(100) surface of HfF4, ligand transfer F* + BBr3 → Br* + BFBr2, which hands Br to a top Hf atom (originally bonded to 6 F), A = 1.52 nm² per surface cell by r2SCAN+rVV10 -> Bader charge of the reacting Hf atom at the transition state 2.90 e, Bader charge of the reacting F atom at the transition state -0.73 e, Bader charge of the reacting B atom at the transition state 1.72 e, Bader charge of the reacting Br atom at the transition state -0.51 e
SiO2(101) surface (α-cristobalite) bearing 4.9 OH/nm² as single silanols, reaction O-Hf(OMe)3* + H2S → O-Hf(OMe)2(SH)* + MeOH (co-reactant's ligand exchange; following O-H* + Hf(OMe)4 → O-Hf(OMe)3* + MeOH; the grafted Hf is bonded to one O and one OH of the surface), lateral cell area of 1.63 nm² by r2SCAN+rVV10 -> Bader charge of the reacting Hf atom at the transition state 2.67 e, Bader charge of the reacting O atom at the transition state -1.20 e, Bader charge of the reacting S atom at the transition state -0.39 e, Bader charge of the reacting H atom at the transition state 0.36 e
amorphous HfO2 with 6.7 OH per nm², reaction MoCl5 → MoCl4* + Cl* at a full inhibitor layer of (dimethylamino)trimethylsilane (bound by SiMe3(NMe2) + H* → SiC3H9* + C2H7N; 2.5 per nm²), less one molecule per cell,, 1.19 nm² cell by r2SCAN+rVV10 (remark: one patch of a glass that a learned potential made) -> Bader charge of the reacting Hf atom at the transition state 2.70 e, Bader charge of the reacting O atom at the transition state -1.20 e, Bader charge of the reacting Mo atom at the transition state 2.10 e, Bader charge of the reacting Cl atom at the transition state -0.74 e
amorphous Si3N4 surface with 4.3 NH2 nm⁻² and 4.3 NH nm⁻², reaction N-H* + Hf(NMe2)4 → N-Hf(NMe2)3* + HNMe2 (Hf(NMe2)4 = tetrakis(dimethylamido)hafnium) at a full inhibitor layer of methanesulfonic acid (bound by MeSO3H + NH2* → CH3SO3* + NH3; 3.4 per nm²), less one molecule per cell,, slab cell with a surface area of 1.16 nm² by r2SCAN+rVV10 (remark: one patch of a glass that a learned potential made; the slab has a lower form) -> Bader charge of the reacting Hf atom at the transition state 2.47 e
bare Pt(111), reaction Hf(NMe2)4 → Hf(NMe2)3* + NMe2* (Hf(NMe2)4 = tetrakis(dimethylamido)hafnium) at a full inhibitor layer of butanethiol (bound by BuSH → C4H9S* + ½ H2; 5.4 per nm²), less one molecule per cell,, 1.67 nm² cell by r2SCAN+rVV10 (remark: a surface atom is drawn up, over an unknown barrier; an unconfirmed saddle; the inhibitors move aside, over an unknown barrier) -> Bader charge of the reacting Hf atom at the transition state 2.34 e, Bader charge of the reacting N atom at the transition state -1.05 e
clean Co(0001) surface, reaction Hf(NMe2)4 → Hf(NMe2)3* + NMe2* (Hf(NMe2)4 = tetrakis(dimethylamido)hafnium) at a full inhibitor layer of (dimethylamino)trimethylsilane (bound by SiMe3(NMe2) → SiC5H14N* + ½ H2; 2.0 per nm²), less one molecule per cell,, slab cell with a surface area of 1.47 nm² by r2SCAN+rVV10 (remark: an unconfirmed saddle; the inhibitors move aside, over an unknown barrier) -> Bader charge of the reacting Hf atom at the transition state 2.22 e, Bader charge of the reacting N atom at the transition state -1.10 e
bare W(110), reaction Hf(OiPr)4 → Hf(OiPr)3* + OiPr* (Hf(OiPr)4 = tetraisopropoxohafnium) at a full inhibitor layer of bis(dimethylamino)dimethylsilane (bound by SiMe2(NMe2)2 → SiC4H12N* + C2H6N*; 1.3 per nm²), less one molecule per cell,, 1.48 nm² cell by r2SCAN+rVV10 -> Bader charge of the reacting Hf atom at the transition state 2.21 e, Bader charge of the reacting O atom at the transition state -1.20 e
clean Ru(0001) surface, reaction HfCl4 → HfCl3* + Cl* at a full inhibitor layer of 2,2,6,6-tetramethyl-3,5-heptanedione (enol) (bound by Hthd → C11H19O2* + ½ H2; 1.9 per nm²), slab cell with a surface area of 1.57 nm² by r2SCAN+rVV10 (remark: other bonds change too; the inhibitors move aside, over an unknown barrier) -> Bader charge of the reacting Hf atom at the transition state 2.35 e, Bader charge of the reacting Cl atom at the transition state -0.56 e
monoclinic ZrO2(001) with a bridging hydroxyl coverage of 7.5 OH/nm², reaction O-Hf(NEtMe)3* + H2O → O-Hf(NEtMe)2(OH)* + HNEtMe (co-reactant's ligand exchange; following O-H* + Hf(NEtMe)4 → O-Hf(NEtMe)3* + HNEtMe; the grafted Hf is bonded to two O and one OH of the surface), lateral cell area of 1.07 nm² by r2SCAN+rVV10 -> Bader charge of the reacting Hf atom at the transition state 2.61 e, Bader charge of the reacting N atom at the transition state -1.24 e, Bader charge of the reacting O atom at the transition state -1.23 e, Bader charge of the reacting H atom at the transition state 0.60 e
native copper oxide modeled as Cu2O(100) with 5.6 bridging OH nm⁻², reaction O-[C4H12NSi]* + HfCl4 → O-HfCl3* + [C4H12NSi]Cl at a full inhibitor layer of bis(dimethylamino)dimethylsilane (bound by SiMe2(NMe2)2 + H* → SiC4H12N* + C2H7N; 1.4 per nm²), less one molecule per cell,, slab cell with a surface area of 1.43 nm² by r2SCAN+rVV10 -> Bader charge of the reacting Hf atom at the transition state 2.51 e
a-WO3 with 4.1 OH/nm² (W native oxide model), reaction O-H* + HfI4 → O-HfI3* + HI, slab cell with a surface area of 1.46 nm² by r2SCAN+rVV10 (remark: one patch of a glass that a learned potential made) -> Bader charge of the reacting Hf atom at the transition state 2.29 e, Bader charge of the reacting I atom at the transition state -0.15 e